## wurtzite GaN (P63mc), Hf on Ga's site, charge +1, no free-carrier scattering, 1e20 defects/cm³
HSE06 (partly with r2SCAN force constants) + T-matrix and Boltzmann transport results
remark: the same calculation in r2SCAN missed its lab check on dopants that give free carriers; the defect's scattering is probably a little low; from a small supercell, whose images affect the defect strongly
κL (⊥ c, 300 K): 109 W/(m·K)
lattice thermal conductivity along the c axis at room temperature: 103 W/(m·K)

## (111)-oriented CoSi2 with a bare surface ending in the atomic planes Si, Co, Si, surface Si atom (bonded to H, 3 Co and 3 Si; level with the adsorbate-free surface's top heavy atom) beside reacted GeH4 (split into GeH2 (on Co and Si) and 2 × H (on Si)), at a coverage of 0.91/nm²
PBEsol ΔSCF on r2SCAN+rVV10 geometries results
remark: its lab check passed, but had no case like this; other products may be lower
Si 2p3/2 binding energy (referenced to the Fermi level, calibrated to one measured line): 99.17 eV
EB(Si 2p3/2) − EB(substrate Si 2p3/2): -0.41 eV

## scission of surface-bound CH3CCHCCH3 into surface-bound CH3CCH and CH3C on the Al/Ni termination of NiAl(110)
harmonic transition-state theory on r2SCAN+rVV10//rev-vdW-DF2 results
remark: the same calculation in rev-vdW-DF2 missed its lab check on barriers
log10 kf(200 °C) in s⁻¹: 4.9
log10 kf(300 °C) in s⁻¹: 6.3
log10 kf(400 °C) in s⁻¹: 7.3
log10 of the reverse rate coefficient in s⁻¹ per surface site at 300 °C, for unit coverages of the reacting species: 2.8

## amorphous In-Ga-Zn oxide (In:Ga:Zn = 10:1:1), O atom (bonded to 4 In; 3.84 Å from the defect) at an O vacancy (charge +2; the missing O was bonded to 2 In and 1 Ga; nearest metals In at 2.0 Å, In at 2.2 Å, Ga at 2.3 Å, In at 3.6 Å and Zn at 3.8 Å)
DFT-r2SCAN results
remark: not checked against measurements; a learned potential made the glass; includes a lasting rearrangement of the glass; without the cell's charged background, about 0.2 eV higher per unit of positive charge; with the core hole its sign may differ
initial-state O 1s core-level shift (CLS) from the mean O binding energy in the defect-free film: 0.44 eV
defect-induced initial-state shift in the O 1s binding energy of the same atom: 0.18 eV

## slab model of the monoclinic ZrO2 (-111) surface (P21/c, free-standing, 6 cation layers), 2 Zr of the second cation layer replaced by La, with 1 O vacancy, per 44 Å² cell, no adsorbates
LDA on r2SCAN+rVV10 geometries results
remark: the same calculation in r2SCAN+rVV10 missed its lab check
dopant segregation energy (mid-film reference, negative when segregation is favored): -0.335 eV per La

## reaction NbH2(Cp)* → NbH2* + (Cp)* on Si-terminated NbSi2(10-12)
RPBE//rev-vdW-DF2 results
remark: the surface itself rearranges; the path may rise further; only an estimate, as no saddle converged; further bonds break past the saddle
reaction barrier measured from the adsorbed reactant: 3.31 eV

## (1 1 -2 10)[1-100] symmetric tilt grain boundary in hcp Ru
RPBE results
remark: not checked against measurements
work of separation per unit area: 3.67 J/m²

## wurtzite AlN (#186), As replacing Al, charge -1, spin 1/2, about Cs symmetry, nucleus: Al with 4 N at 1.83 to 1.91 Å, 3.42 Å from the atom with the most spin, mean of 2 alike
r2SCAN on HSE06 geometries results
remark: this charge is never the stable one; the isotropic part lacks core polarization
a_iso(²⁷Al): -9.70 MHz
b(²⁷Al) = (A∥ − A_iso)/2: 0.45 MHz